Computed values

When the band of the symmetric C-H stretch of CH3 bonded to Si (3 modes per cell) at the reacting site before the step O-SiMe3* + MgCp2 → O-Mg(C5H5)* + Si(C5H5)Me3 (earlier: SiMe3(NMe2) binds at O-H and loses NMe2 as HNMe2) on SiO2(101) (α-cristobalite, 4.9 single silanols/nm²) (1.6 nm² cell) is calculated with GGA-PBEsol (remark: not checked against measurements), the IR intensity per cell with the field normal to the surface is 1.6 km/mol.